{"compound": "yttrium scandium vanadium oxide (YScV2O8)", "space_group": "I-4", "system": "+0.75% biaxial strain in the (001) plane", "method": "DFT (r2SCAN)", "static k value": 22}
{"compound": "Mg4Ga4PN3", "space_group": "I4mm", "method": "DFT-PBEsol", "electronic DOS in a window of about ±0.4 eV centered on the Fermi energy [states/eV per atom]": 0.181, "highest zone-center phonon frequency of the computed cell [cm⁻¹]": 699.5}
{"compound": "Ca-Ir-Ni compound Ca2IrNi", "space_group": "R3m", "system": "on the lattice of Sr2IrNi", "method": "HSE06+D3(BJ)", "electronic DOS in a window of about ±0.2 eV centered on the Fermi energy [states/eV per atom]": 0.570, "mean Fermi velocity ⟨vF⟩ [10⁵ m/s]": 4.418}
{"compound": "Hf-Cu-In compound HfCu2In", "space_group": "Fm-3m", "method": "PET-MAD-S 1.6 (machine-learned potential)", "atomic volume [Å³/atom]": 16}
{"compound": "niobium tungsten ruthenium silicide (NbWRu6Si4)", "space_group": "I4/mmm", "system": "+0.5% uniaxial strain along [001]", "method": "PET-OMAD-S (machine-learned potential)", "atomic volume [Å³/atom]": 13}
{"compound": "FeCd2Ag", "space_group": "P4/mmm", "method": "DFT (LDA)", "electronic DOS in a window of about ±0.2 eV centered on the Fermi energy [states/eV per atom]": 0.615, "mean Fermi velocity ⟨vF⟩ [10⁵ m/s]": 4.811, "degree of spin polarisation around EF [%]": -42.00, "max. atomic spin moment ms [Bohr magnetons]": 2.379}
{"compound": "rhombohedral NaN3", "system": "started as R3m", "measured": "density 1.846 g/cm³ (hexagonal, 293 K), a = 3.646, c = 15.223 Å (β, single crystal, X-ray diffraction)", "method": "DFT (r2SCAN)", "density [g/cc]": 1.903, "mean nearest-neighbour distance [Å]": 1.504, "lattice parameter along the a axis [Å]": 3.589, "unit cell dimension c [Å]": 15.26, "shortest interatomic distance involving Na [Å]": 2.481}
{"compound": "PdGeSe4", "space_group": "P2/m", "method": "rVV10", "E_f [eV atom⁻¹]": -0.2}
{"compound": "LuBrI2", "space_group": "P21/m", "method": "HSE06+D3(BJ)", "E_f [eV atom⁻¹]": -2.0}
{"compound": "Hf-Ag-Cu compound Hf4AgCu", "space_group": "P4/mmm", "method": "DFT-PBEsol", "remark": "without LO-TO splitting", "top zone-centre optical mode [cm⁻¹]": 161}
{"compound": "Pb2SnSSe2", "space_group": "P-3m1", "system": "+2% biaxial strain in the (10-10) plane", "method": "DFT-PBEsol", "lowest optical-branch frequency at the BZ center (negative for an imaginary mode) [cm⁻¹]": 19.27}
{"compound": "barium phosphide (BaP)", "space_group": "P-6m2", "system": "on the lattice of CaP", "method": "OFR2", "electronic DOS in a window of about ±0.2 eV centered on the Fermi energy [states/eV per atom]": 0.523, "mean Fermi velocity ⟨vF⟩ [10⁵ m/s]": 2.432}